DFT results

r2SCAN+rVV10 predicts that CsMgI3 (space group P63/mmc) has a ρ of 4.46 g cm⁻³, a signed distance to the hull of all other phases (positive above) of -17 meV/atom and a cohesion energy of 2.87 eV per atom.
DFT-PBE predicts that Na2B2S5 (space group Cmcm, #63) has a total magnetic moment per atom of 0.00 μ_B/atom.
DFT-r2SCAN gives GdCuGe (space group P6_3/mmc, #194) a mean atomic volume of 19.6 A^3/atom.
r2SCAN+rVV10 gives PtI2 (space group P41212) a ρ of 7.77 g cm⁻³ and a cohesion energy of 3.10 eV per atom. Experimentally, PtI2 (P21/c) has a density of 7.65 g/cm³. Experimentally, PtI2 (phase not stated) has a cohesive energy of 2.87 eV per atom (heats of formation).
DFT-r2SCAN gives TaMnFe4 (space group F-43m) a total magnetic moment per atom of 1.98 μ_B/atom.
r2SCAN+rVV10 gives NaZr2AsTe2 (space group R-3m, #166) a bulk modulus B of 60 GPa.
DFT-PBE predicts that Th2UTe6 (space group Immm, #71) has a heat of formation of -0.89 eV per atom.
r2SCAN+rVV10 gives AgCuSe (space group Cmcm, #63) a total magnetic moment per atom of 0.00 μ_B/atom.
DFT-r2SCAN predicts that Ba2AuCl2F3 (space group Cmme, #67) has a calculated Eg of 2.66 eV.
DFT-r2SCAN predicts that CuMn(BO3)2 (space group P-1, #2) has a total magnetic moment per atom of 0.20 μ_B/atom.
DFT-r2SCAN predicts that Fe2Ge (space group P6/mmm, #191) has a heat of formation of 0.25 eV per atom.
DFT-r2SCAN gives Fe5O8 (space group R-3m, #166) a mean atomic volume of 10.7 A^3/atom.